First-principles data

InSb, Ba substituting for In (Ba_In) by r2SCAN+rVV10 -> Bader charge of the Ba atom in charge state +1 1.30 e